Simulation summary

| compound | symmetry | case | functional | remark | electron effective mass m* [m0] |
|---|---|---|---|---|---|
| Ge2As2Te5 | P-3m1 | -1.6% biaxial strain in the (0001) plane | rev-vdW-DF2 | doubtful: the gap is so narrow that the bands may be inverted | 0.14 |
| rhombohedral RbSn2As3O12 | R-3 | - | GGA-PBEsol | - | 0.42 |
| Ta2O5 | Cmmm | -1% biaxial strain in the (100) plane | GGA-PBEsol | doubtful | 0.40 |
| orthorhombic lead hafnium titanium oxide (Pb3HfTi2O9) | Cmmm | - | PBE+U | doubtful | 0.81 |
| monoclinic ordered Sc0.25Al0.75N | Cm | +1% (100) biaxial strain | GGA-PBE | - | 0.31 |
| InAlN2 | R3m | - | GGA-PBE | - | 0.11 |
| rhombohedral ordered In0.4Al0.6N | R-3m | -1.2% (0001) biaxial strain | DFT-LDA | - | 0.34 |
| LiAgIn2S4 | I-4 | - | GGA-PBEsol | - | 0.18 |
| rhombohedral ZrSi7C8 | R3m | - | GFN1-xTB (tight binding) | - | 5.83 |
| tetragonal lead zirconium titanium oxide (Pb2ZrTiO6) | P4mm | -3.6% (100) biaxial strain | GGA-PBE | doubtful | 0.87 |
| trigonal yttrium scandium indium nitride (YScInN3) | P3m1 | - | GGA-PBE | - | 0.48 |
| monoclinic sodium magnesium gallium oxide (NaMgGaO3) | C2/c | - | r2SCAN meta-GGA | - | 0.35 |